SiO2(101) (α-cristobalite, OSiMe3: 2.4 nm⁻², OH: 2.4 nm⁻²), O atom (in N2O; bonded to N, and to Si of the surface) of reacted N2O (turned into CH3N2O (with CH3 from the slab, on Si)), coverage 0.61 per nm² / r²SCAN ΔSCF on r²SCAN+rVV10 geometries (remark: its lab check passed, but had no case like this; one of several forms of this termination; other products may be lower) / core-level O 1s binding energy (from the vacuum level of the adsorbate-free surface, calibrated to one measured line): 537.43 eV / core-level O 1s binding-energy shift (relative to the substrate's own line): 0.16 eV / initial-state part of the O 1s shift (relative to the substrate's own line): 0.61 eV / final-state (screening) part of the O 1s shift (relative to the substrate's own line): -0.45 eV